First-principles data

YRh$_{4}$In$_{4}$ (R-3m); r²SCAN; calculated E$_{g}$ 0.00 eV
H–Si–S–Si–OH dimer configuration; PBE; energy cost of strain and steric crowding 0.08 eV per dimer
SnS (dopant: K, doping density: 10^18.4/cm³, growth: 370 °C at anion share 1); our DFT code (r²SCAN); log₁₀ of the valence-band hole concentration in cm⁻³ 19.70; thermodynamic supersaturation -0.0265 eV
Ta2CS2 (R3m); r²SCAN+rVV10; mean atomic volume 16.5 Å³/atom
PbBiO(PO4) (C2/m); r²SCAN; mean atomic volume 14.4 Å³/atom
Cs2Sn2O3 (I213); r²SCAN+rVV10; calculated min. direct gap 1.71 eV
Be$_{2}$SiO$_{4}$ (I-4), neutral Si vacancy defect (Vac$_{\mathrm{Si}}$), Si-rich chemical potentials; r²SCAN; formation energy E$_{f}$ 14.07 eV
V$_{4}$CuGe$_{3}$ (I4/mcm); LDA; ρ 7.83 g/cm³; DOS at E$_{F}$ 0.60 per eV per atom
Hf2N2Po (P21/m); r²SCAN+rVV10; E$_{form}$ -1.57 eV per atom
RbScO$_{2}$ (P6$_{3}$/mmc); PBE0; electronic band gap at the PBE0 level 5.84 eV
Zr2PTe2 (P-3m1); r²SCAN; mean atomic volume 26.4 Å³/atom
L10 PtCd; PBE; magnetic moment 0.00 μB per atom
langbeinite K$_{2}$Mg$_{2}$(SO$_{4}$)$_{3}$; r²SCAN; ρ 2.84 g/cm³; formation energy ΔE$_{cp}$ relative to the most competing phases -28 meV atom⁻¹; cohesion energy 4.63 eV per atom; vs measured: density = 2.83 g/cm³ (langbeinite, 298 K)
WS$_{2}$ (dopant: Nb, doping density: 10^19.8/cm³, growth: 1100 °C at anion share 0.65); our DFT code (r²SCAN) (remark: in holes, at the solubility limit); common logarithm of the doping limit per cubic centimetre 20.78
Dy$_{3}$Ag$_{4}$Ge$_{4}$ (Immm), (114) surface plane; r²SCAN; surface formation energy 1.19 J m⁻²
crystal of silicon grown at 1000 °C with aluminum impurities at a density of 10^19 cm⁻³; VASP (PBEsol with hybrid band edges); log₁₀ of the valence-band hole concentration in cm⁻³ 19.00; acceptor depth 0.0327 eV; thermodynamic supersaturation -0.0620 eV
BaNH (Ibam), (301) surface; r²SCAN+rVV10; surface formation energy 0.45 J m⁻²
Ir$_{6}$In$_{2}$Sn$_{3}$B$_{2}$ (P-62m); LDA; mean atomic volume 16.0 Å³/atom
CsCl-type RuSi; PBE; E$_{form}$ -0.63 eV per atom; vs measured: RuSi (phase not stated): formation enthalpy = -15.9 kcal/mol (298 K)
PdAs2O6 (P-31m); r²SCAN+rVV10; magnetic moment 0.00 μB per atom
NbMoAs$_{2}$S$_{4}$ (R3m); r²SCAN; mean atomic volume 21.3 Å³/atom
CuI grown at 265 °C with anion share 1, incorporating 25% CuBr and 10^18.3 lithium atoms per cm³; VASP (PBEsol with hybrid band edges); log₁₀ of the valence-band hole concentration in cm⁻³ 18.86; base-10 logarithm of the compensating charge per cubic centimeter 17.55
CsIrGe (P6$_{3}$/mmc), (0001) surface plane; r²SCAN; surface formation energy 0.35 J m⁻²
TiRu (B2) at Ru richness 0.02; PBE surface energies in the Wulff construction; dominant facet fraction 53.5 %